- ScInN2 (P-4m2), +2% biaxial strain in the (001) plane: HSE06 calculated lowest direct bandgap 3.034 eV